Simulation summary

- In (I4/mmm): revTPSS G_iso 10.3 GPa, isotropic modulus of elasticity E 28.8 GPa, Poisson's ratio (polycrystalline average) 0.398, second-order elastic constant C11 73.7 GPa, second-order elastic constant C12 28.0 GPa, second-order elastic constant C13 41.2 GPa; vs experimental value: shear modulus 3.68 GPa (A6), Young's modulus 10.6 GPa (A6), Poisson's ratio 0.45 (cast), C11 45.4 GPa (body-centered tetragonal, single crystal, 298 K, adiabatic), C12 38.7 GPa (single crystal, extrapolated to 0 K, normal state), C13 41.5 GPa (tetragonal, single crystal)
- epsilon-FeSi (P213): PBEsol heat of formation -0.62 eV/atom; vs experimental value: formation enthalpy -75 kJ/mol
- szomolnokite (FeSO4·H2O) (C2/c): revTPSS heat of formation -1.10 eV/atom; vs experimental value: formation enthalpy -1243.7 kJ/mol for FeSO4(H2O) (298 K)
- strontianite (SrCO3): PBE0, Reuss's bound, as under hydrostatic pressure compression modulus 58 GPa; vs experimental value: bulk modulus 59 GPa (strontianite (aragonite type), single crystal, 298 K, adiabatic, from single-crystal stiffnesses, Brillouin spectroscopy)